{"compound": "Cl-decorated asymmetric Σ75 (3 -4 0)/(2 -11 10) GB (52.2°) in fcc Cu", "system": "lowest arrangement found, 4.17 solute atoms per nm²", "method": "r2SCAN + Landauer transport", "remark": "this method missed its lab check on pure metals' clean boundaries; the solute changed the boundary's structure", "solute-induced increase in specific grain boundary resistance [fΩ m²]": 0.608, "AR [fΩ m²]": 0.804, "electron reflection coefficient R (mean) [%]": 48.4, "area-normalized Landauer conductance [×10¹⁵ S/m²]": 0.6025}
{"compound": "InF3(01-12)", "system": "reaction In* + 3 F* + 2 Zn(C2H5)2(g) → In vacancy + InF(C2H5)2(g) + 2 ZnF(C2H5)(g) at a top In atom (originally bonded to 6 F), 1.17 nm² cell", "method": "ωB97M-V//r2SCAN+rVV10", "remark": "r2SCAN+rVV10 missed its lab check on which materials etch", "overall reaction energy per removed atom [eV]": 3.70}
{"compound": "monoclinic ordered Sc0.125Al0.875N", "space_group": "Cm, No. 8", "system": "Be_{Al} center, an ordered alloy, on the 2a site with 4 N neighbours at a mean 1.91 Å", "method": "DD-RSH-CAM", "remark": "the carriers may be the host's own; a charge may not be stable; this method missed its lab check", "(+/0) thermodynamic transition level above the valence band edge [eV]": 0.73, "(+/0) thermodynamic transition level below the conduction band edge [eV]": 5.28}
{"compound": "amorphous Si3N4 (NH2: 4.3 nm⁻², NH: 4.3 nm⁻²)", "system": "Br atom (bonded to Hf; one of 4 alike) of intact adsorbed HfBr4, coverage 0.86 per nm²", "method": "PBEsol ΔSCF on r2SCAN+rVV10 geometries", "remark": "not checked against measurements; one small patch, and a learned potential made the glass; the surface is metastable, as it has a lower form; at best metastable, as a reacted form is lower", "EB(Br 3d5/2) − EB(Br 3d5/2, Br bonded to Hf in HfBr4 gas) [eV]": -3.49}